Computed values

compound  symmetry  system  theory  remark  result
gaseous CrF2  -  name: chromium difluoride  B2GP-PLYP-D3(BJ)//ωB97X-D3(BJ)  not checked against measurements  vertical ionization energy 10.13 eV; adiabatic ionization energy 9.81 eV; vertical electron affinity 1.03 eV; adiabatic electron affinity 1.62 eV; anion vertical detachment energy 1.81 eV
one Al atom on free-standing single-layer 1H-MoS2 with a lone substitutional Re on one Mo position  -  in its adsorbed configuration  r2SCAN+rVV10  this method missed its lab check  distance from the sheet's mid-plane 3.26 Å
O at an interstitial site in amorphous In-Zn oxide (In:Zn = 1:3 at. ratio)  -  at a site where it rests at charge 0 as a peroxide ion, with O bonded to Zn at 1.94 Å, Zn at 2.09 Å, In at 2.42 Å, and O bonded to Zn at 2.01 Å, In at 2.16 Å, Zn at 2.50 Å  HSE06  a learned potential made the glass; not checked against measurements, and a related check on crystals missed; the RPA puts such levels lower in energy; one site in one model  transition level below conduction band (0/-2) 0.35 eV
shorted metal-ferroelectric-metal structure of Pca2_1 Hf0.5Zr0.5O2(001) with Mo(110) as top and bottom electrodes  -  film: 10 cation layers, ordered alloy, single domain, electrodes: BCC Mo strained to film, interfaces: abrupt, polarization reference: cubic fluorite  LDA on r2SCAN+rVV10 geometries  the same calculation in r2SCAN+rVV10 missed its lab check; includes any change in the interface's bonding  change in the electron barrier on polarization switching (pointing away from the electrode minus toward it) 0.18 eV
a free-standing (100) film of 6 cation layers cut from β (C2/m) Ga2O3  -  indexed on a 12.2 × 3.0 × 5.8 Å cell, 2×1 cell, with 1 × (O replaced by 2 Cl) on each face per 35 Å² cell  r2SCAN+rVV10  not checked against measurements  effective coordination number in cation layer 1 (counted from the surface, mean of both faces) 4.1; effective coordination number in cation layer 2 (counted from the surface, mean of both faces) 4.9; effective coordination number in cation layer 3 (counted from the surface, mean of both faces) 4.9
amorphous In-Ga mixed oxide with a molar In-to-Ga ratio of 2:1  -  H atom (neighbours In at 1.88 Å (which has 5 O), In at 1.93 Å (5 O); nearest O at 2.80 and 2.83 Å) at an O vacancy holding one H (charge 0; as H on metal; the missing O was bonded to 2 In and 1 Ga; nearest metals In at 1.9 Å, In at 2.0 Å, Ga at 2.7 Å, In at 3.4 Å and In at 3.6 Å)  LAK on r2SCAN geometries  a learned potential made the glass; it may ionize in a larger cell; this form is never the stable one in HSE06  net s spin on the atom (in its PAW sphere) 0.006 electrons
2×1-reconstructed clean Si(001)  -  reaction AsH3(g) → AsH2* + H* (dissociative adsorption; AsH2 goes to the Si atom and H to the Ge atom) at neighbouring atoms of two dimers in one row (bare Si and bare Ge), slab model with a 2.36 nm² lateral cell  r2SCAN+rVV10  not checked against measurements; a state with two lone dangling bonds may have a lower, spin-polarized form  reaction energy (from the separated reactants to the product) -1.95 eV
adsorbed CH3C on the Ni/Si-terminated (111) surface of NiSi  -  slab area 1.16 × 10⁻¹⁴ cm² per cell  RPBE//rev-vdW-DF2  not checked against measurements; the surface itself rearranges  mean formation energy per adsorbate (6.9 per nm², against CH4(g) and H2(g)) 2.58 eV; mean formation energy per adsorbate (8.6 per nm², against CH4(g) and H2(g)) 2.87 eV; mean formation energy per adsorbate (9.5 per nm², against CH4(g) and H2(g)) 3.02 eV; mean formation energy per adsorbate (10.4 per nm², against CH4(g) and H2(g)) 3.20 eV
hexagonal Pd2Si  P-62m  free-standing [0001] NW (diameter 0.79 nm), modeled as a periodic Pd8Si4 cell of 12 atoms  RPBE on rescaled r2SCAN geometries  not checked against measurements  excess energy over the bulk crystal (0 K) 0.684 eV/atom; excess energy per nominal surface area (0 K) 1.48 J/m²
non-crystalline InGaZnO4 formed by cooling at 3 kelvin per picosecond  -  O atom (of those within 4 Å) whose 1s level changes most at an O vacancy (charge 0)  r2SCAN with a full core hole  such values missed their lab check; a learned potential made the glass; some sites include a lasting rearrangement of the glass  onset of the O K-edge absorption (where the cross-section reaches 0.25 Mb, with 1 eV broadening, calibrated to ZnO's measured peak, mean over 16 sites) 531.93 eV; onset of the O K-edge absorption (where the cross-section reaches 0.25 Mb, with 1 eV broadening, calibrated to ZnO's measured peak, lowest of 16 sites) 531.04 eV; onset of the O K-edge absorption (where the cross-section reaches 0.25 Mb, with 1 eV broadening, calibrated to ZnO's measured peak, highest of 16 sites) 533.02 eV; scatter (1σ) of the onset of the O K-edge absorption (over 16 sites) 0.56 eV; onset of the O K-edge absorption (where the cross-section reaches 0.25 Mb, with 1 eV broadening, calibrated to ZnO's measured peak, mean over the 3 sites where it's bonded to 2 Ga and 2 Zn) 532.58 eV; onset of the O K-edge absorption (where the cross-section reaches 0.25 Mb, with 1 eV broadening, calibrated to ZnO's measured peak, mean over the 5 sites where it's bonded to 1 In, 1 Ga and 1 Zn) 531.57 eV
L10 TiAl(111) under a thin melt-quenched TiN layer  -  43×10¹⁴ atoms/cm² in the layer, 2-sample average, 111 Å² lateral cell  LAK + Boltzmann transport  the same calculation in r2SCAN missed its lab check on pure metals; a learned potential made the layer; so thin a layer can crystallize, which makes the result depend on the cell; a lower electronic state was found but not used  diffuseness 1 - p of electron scattering (share of drift momentum lost, 0 if specular) 0.866; added resistivity times thickness per surface of a thick film (averaged over current directions) 15.77 μΩ cm nm; added resistivity times thickness per surface of a thick film (current along [1-10]) 12.48 μΩ cm nm; added resistivity times thickness per surface of a thick film (current along [11-2]) 19.06 μΩ cm nm
wurtzite GaN  -  Cu_Ga center, charge +1, spin 3/2, about C3v symmetry, nucleus: Ga with 4 N at 1.94 to 1.95 Å, 5.51 Å from the atom with the most spin, mean of 3 alike  PBEsol on HSE06 geometries  -  quadrupole coupling eQVzz/h of ⁶⁹Ga -1.21 MHz; net spin on the atom (in its Voronoi cell) -0.001 electrons
pristine p(2×2)-reconstructed Si(100) with buckled dimers  -  Si atom (in I2Si; bonded to 2 I, and to Si of the surface) of reacted SiI4 (split into I2Si (on Si) and 2 × I (on Si)), at a coverage of 0.85/nm²  r2SCAN on r2SCAN+rVV10 geometries  other products may be lower  Bader charge of Si (ground state) 0.48 e; Bader charge of Si (with the core hole, counting its charge) -0.01 e; adsorbate's gain of Bader electrons with the core hole (which overstates the charge transfer) 0.82
amorphous In-Ga oxide (In:Ga = 1:1)  -  O atom (bonded to 3 In and 1 Ga; 3.37 Å from the defect) at interstitial H (charge +1; as a hydroxyl; nearest metals Ga at 2.4 Å, Ga at 2.5 Å, In at 2.5 Å, In at 2.6 Å and Ga at 3.1 Å)  r2SCAN  not checked against measurements; a learned potential made the glass; without the cell's charged background, about 0.2 eV higher per unit of positive charge; with the core hole its sign may differ  initial-state O 1s binding-energy shift (relative to its element's mean in the defect-free film) 0.04 eV; initial-state O 1s binding-energy shift (relative to the same atom without the defect) 0.07 eV
an O vacancy in amorphous In-Zn oxide (In:Zn = 2:1)  -  168-atom sample no. 6  r2SCAN  a learned potential made the glass; not checked against measurements  mean energy over all O sites, relative to the most stable form found (charge +2, each only locally relaxed) 0.96 eV; standard deviation of the energy over all O sites (charge +2, each only locally relaxed) 0.52 eV
4H-SiC  -  (O_C–N_C) defect complex, 4H polytype, charge 0, spin 1/2, on the hexagonal site of C and the quasi-cubic site of C, about Cs symmetry, nucleus: N with 3 Si at 1.78 to 1.79 Å, part of the defect, 2.73 Å from the atom with the most spin  HSE06  this charge is never the stable one  isotropic ¹⁴N hyperfine coupling a 34.8 MHz; axial ¹⁴N hyperfine coupling b (A∥ = a + 2b) 2.76 MHz; quadrupole coupling eQVzz/h of ¹⁴N -2.11 MHz; field-gradient asymmetry η 0.14; net spin on the atom (in its Voronoi cell) 0.078 electrons; net s spin on the atom (in its PAW sphere) 0.011 electrons